First-principles data

monoclinic hafnium dioxide (space group P2₁/c, no. 14), magnesium–carbon complex (Mg_Hf–C_O), charge 0, spin 1, on the O site with 3 Hf at a mean 2.08 Å, about C1 symmetry, nucleus: O with 3 Hf at 2.02 to 2.11 Å, 2.73 Å from the atom with the most spin by r2SCAN on HSE06 geometries (remark: the ground state is unsure; in a test radical the isotropic part was over 25% off the all-electron value) -> isotropic hyperfine parameter a for ¹⁷O -9.66 MHz, anisotropic ¹⁷O hyperfine coupling constant b (A∥ = a + 2b) -3.35 MHz
α-Al2O3 (space group R-3c), Os on Al's site, charge 0, spin 1/2, about C3 symmetry, nucleus: O with 4 Al at 1.84 to 1.99 Å, 4.39 Å from the atom with the most spin, mean of 3 alike by r2SCAN on HSE06 geometries (remark: in a test radical the isotropic part was over 25% off the all-electron value) -> isotropic hyperfine parameter a for ¹⁷O -1.83 MHz, anisotropic ¹⁷O hyperfine coupling constant b (A∥ = a + 2b) -0.41 MHz
m-zirconium oxide, tantalum–chlorine complex (Ta_Zr–Cl_O), charge 0, spin 1, on the O site with 3 Zr at a mean 2.09 Å, about C1 symmetry, nucleus: O with 1 Ta at 2.10 Å and 3 Zr at 2.14 to 2.27 Å, 2.1 Å from the atom with the most spin by PBEsol on HSE06 geometries -> isotropic hyperfine parameter a for ¹⁷O 1.29 MHz, anisotropic ¹⁷O hyperfine coupling constant b (A∥ = a + 2b) -3.19 MHz, e²qQ/h for ¹⁷O -1.17 MHz, Voronoi spin population of the atom 0.090 electrons